Formula, Space group, System, Functional, Calculated electronic band gap [eV]
ZrTi2N3, P-3m1, pressure: 7.5 GPa, LDA, 0.0